* β-Mg2P2O7: r²SCAN crystal density 3.178 g/cc, average nearest-neighbour interatomic distance 1.619 Å, lattice constant a 6.437 Å, b 8.264 Å, c 4.499 Å, β (conventional cell) 103.6 °; vs experiment: Mg2P2O7 (monoclinic, P21/c): density 3.06 g/cm³
* ordered Ge0.8Sn0.2S0.6Te0.4 in I4mm: SevenNet-l3i5 (machine-learned potential) enthalpy of formation -0.17 eV per atom